- SrCdSn (space group No. 186): HSE lowest zone-centre optic mode frequency (negative when imaginary) 67.62 cm⁻¹